Calculated properties

the reaction Rh(CH2CHCHCH2)(Cp)* → Rh(Cp)* + CH2CHCHCH2* on Rh(111) precovered with 7.6 CO per nm², 1.57 nm² cell
functional: harmonic transition-state theory on RPBE//rev-vdW-DF2
remark: a lower path may have been missed; DFT didn't follow the whole path; may be too fast, as any rise to the separated fragments isn't counted
log10(s_r) at 300 °C, with s_r the reactive sticking coefficient without blocking by the layer: -26.5

reaction Ru(EtCp)2* → Ru(cyclo[C(CHCH3)CHCHCHCH])(EtCp)* + H* on Ru(0001) precovered with 7.5 CO per nm², in-plane cell area 1.59 nm²
functional: harmonic transition-state theory on RPBE//rev-vdW-DF2
remark: any barrier to entering the layer is left out; may be too fast, as any rise to the separated fragments isn't counted
log10(s_r) at 300 °C, with s_r the reactive sticking coefficient without blocking by the layer: -26.1

reaction MoHCp(CO)3* → MoHCp(CO)2* + CO* on Mo(110) precovered with 11.4 O per nm², in-plane cell area 1.75 nm²
functional: harmonic transition-state theory on r2SCAN+rVV10//rev-vdW-DF2
remark: the same calculation in rev-vdW-DF2 missed its lab check on clean surfaces' barriers; the layer has a lower arrangement that the search missed; may be too fast, as any rise to the separated fragments isn't counted
log10(s_r) at 300 °C, with s_r the reactive sticking coefficient without blocking by the layer: 0.0

decomposition of surface-bound HCOOH to surface-bound HCOO and H on Ir(111) with 7.8 coadsorbed CO per nm², in-plane cell area 1.03 nm²
functional: harmonic transition-state theory on RPBE//rev-vdW-DF2
remark: the layer rearranges into a higher form than its reference, and a lower one may exist; any barrier to entering the layer is left out
log10(s_r) at 300 °C, with s_r the reactive sticking coefficient without blocking by the layer: -13.8